DFT results

* a shorted capacitor of tetragonal (P4mm) KNbO3 (001) between V(001) electrodes, 16 cation planes thick, ending in NbO2 below and KO above, bcc V strained to fit the film, abrupt single-domain model, polarized away from the top interface, reached by spontaneous reversal from the opposite polarity: r2SCAN+rVV10 (remark: not checked against measurements; the electrode is strained by up to 5.8%; sensitive to the k-mesh; carriers spilled into the film in r2SCAN+rVV10, so barriers and fields reflect a pinned band edge, not the interface) electric displacement at the centre of the film 39.0 μC/cm²